First-principles data

formula, case, functional, remark, log10 of the W(110)/SiO2 uptake rate ratio at 250 °C, log10 of the W(110)/SiO2 uptake rate ratio at 400 °C, log10 of the W(110)/SiO2 uptake rate ratio at 550 °C
bare W(110) as against amorphous SiO2 with 4.1 × 10¹⁴ OH/cm², "initial uptake of MoOCl4 with no inhibitor, at 10 Pa precursor", transition-state theory on optB88-vdW//r2SCAN+rVV10 (no better than guessing on published processes), "r2SCAN+rVV10 missed its lab check on sticking probabilities; first steps on ideal surfaces, not a film's selectivity; one patch of a glass that a learned potential made; the slab has a lower form; this approach missed its lab check on selectivity; uptake on W(110) may be too high", 1.1, 1.9, 2.4